First-principles data

r2SCAN+rVV10 run on MnRuBr6 [C2/m] finished: average DOS within approximately ±0.2 eV of the Fermi level = 0.332 states/eV per atom, spin polarisation near the Fermi level = -9.60 %, maximum local spin moment = 4.417 μB